Calculated properties

Nb<sub>3</sub>IrN in Cmcm by r2SCAN meta-GGA -> volume 14.7 Å³/atom
La<sub>3</sub>IrAl<sub>3</sub>Si<sub>2</sub> in P-62m by r2SCAN meta-GGA -> volume 22.1 Å³/atom
AgTa(PO<sub>4</sub>)<sub>2</sub> in C2/m by r2SCAN meta-GGA -> volume 15.2 Å³/atom
Ba5Ga2 in Ibam by r2SCAN meta-GGA -> volume 42.0 Å³/atom